Formula  Symmetry  Method  Remark  Result
ordered Ge0.1Si0.9  I-4  r2SCAN  -  cell volume per atom 20 Å^3/atom
Gd2Zr2O7  Pmm2  r2SCAN  the magnetic order is undecided  largest atomic magnetic moment 6.85 μB; magnetisation μ0M 0.00 T; energy change from FM to the most stable non-FM ordering -2.4 meV per magnetic atom
Th2Pt2Sn  P4/mbm  r2SCAN  -  ΔHf -1.2 eV atom⁻¹
CaPd4Au8  I4/mmm  r2SCAN  -  elongation of the Wulff shape 1; flatness of the Wulff construction 1.11; dominant facet family's share of the equilibrium crystal shape (ECS) area 40 %; average surface energy of the equilibrium crystal shape 1.07 J m⁻²; E_f of a 5 nm nanoparticle -0.109 eV atom⁻¹; sphericity of the Wulff shape 0.95